AK13 predicts that ScAg2SbS4 (space group P2/m) (remark: doubtful) has a mean electron effective mass of 0.25 electron masses.
DFT-PBEsol gives AlCuSiTe4 (space group I-4) a mean electron effective mass of 0.48 electron masses.
r2SCAN+D3(BJ) gives N2O (space group Pnma) (+2.25% shear strain between [001] and [100]) a mean electron effective mass of 1.93 electron masses.
DFT-HSE06 predicts that GdAgOS (space group P4/nmm) (on the lattice of GdAgOSe) has a mean electron effective mass of 0.29 electron masses.
DFT-HSE06 gives SnZnNa2Se4 (space group I-42m) (at p = 2 GPa) (remark: doubtful) a mean electron effective mass of 0.22 electron masses.
DFT-PBEsol predicts that tetragonal VLaO4 (space group I4_1/amd) has a mean electron effective mass of 1.18 electron masses.
DFT-r2SCAN predicts that ZrLi2Na2S2O2 (space group C2/m) has a mean electron effective mass of 1.64 electron masses.
r2SCAN+D3(BJ) gives C5H5FIN (space group P2_1/m) (at p = 4.5 GPa) a mean electron effective mass of 1.07 electron masses.